Calculations on a cobalt substitutional on indium in GaInZnO$_4$ (space group R3m) (ordered structure, charge state +1, 1 unpaired electron) with r2SCAN meta-GGA yield a Co self-force constant along the softest principal axis of 18.4 eV/Å², a middle eigenvalue of the on-site force-constant matrix of Co of 25.9 eV/Å² and an on-site force constant of Co along the stiffest direction of 25.9 eV/Å².